* interstitial-type O defect near the boundary of non-crystalline HfO₂ on non-crystalline In₃GaZn₂O₈, 1.0 Å into the amorphous HfO2 from interface 1, bonded to 1 In + 2 O at charge +2, bonded to 1 Hf + 1 In + 1 Zn at charge -2: HISS (remark: one site in one model; shallow levels aren't counted) lowest-formation-energy charge state with the Fermi level at the valence band edge of amorphous In₃GaZn₂O₈ 1 e, charge state of lowest formation energy at the conduction band minimum of amorphous In₃GaZn₂O₈ -2 e
* V_O–N complex near the a-Al₂O₃/a-In₃GaZn₂O₈ interface, 0.4 Å from interface 1 on the amorphous Al₂O₃ side: HSE (remark: one site in one model; shallow levels aren't counted) lowest-formation-energy charge state with the Fermi level at the valence band edge of amorphous In₃GaZn₂O₈ 2 e, charge state of lowest formation energy at the conduction band minimum of amorphous In₃GaZn₂O₈ -1 e